Computed values

crystal	symmetry	functional	remark	alloy formation enthalpy from the P-6m2 parent compounds ZrTi₂ and ZrNb₂ [meV/atom]
Zr2Ti3Nb	P-6m2	LDA (VWN)	doubtful: it includes the strain energy of another functional's geometry	16.64